Calculated properties

derived from HSE06, and from the study of a defect (r2SCAN, against HSE06's band edges) predicts that substitutional O on the N site (O_N) in MoN₂ [P-6m2] has an ionised-donor formation energy ΔEf at the CB minimum of 2.90 eV.
derived from HSE06, and from the study of a defect (r2SCAN, against HSE06's band edges, with one trapped carrier's self-interaction removed) gives substitutional I on the Te site (I_Te) in Tl₂ThTe₃ [C2/m] an ionised-donor formation energy ΔEf at the CB minimum of 1.23 eV.
derived from HSE06, and from the study of a defect (r2SCAN, against HSE06's band edges) gives substitutional F on the O site (F_O) in Bi₂₄V₂O₄₁ [P222] an ionised-donor formation energy ΔEf at the CB minimum of 1.82 eV.
derived from HSE06, and from a hydrogen-like model (on r2SCAN's band mass), and from the study of a defect (r2SCAN, against HSE06's band edges) predicts that substitutional P on the Si site (P_Si) in 4H-SiC has an ionised-donor formation energy ΔEf at the CB minimum of 1.76 eV.